Ca1 In1 Zn3 (I4mm, tetragonal), +2% biaxial strain in the (100) plane; MACE-MPA-0 (machine-learned potential); cell volume per atom 21.9 Å³/atom
Ga1 Ni2 Ti1 (P4/mmm, tetragonal), -1.6% biaxial strain in the (001) plane; optB86b-vdW; near-Fermi-level density of states (DOS, window half-width ≈ 0.2 eV) 0.834 states/eV per atom; mean Fermi velocity ⟨vF⟩ 2.970 10⁵ m/s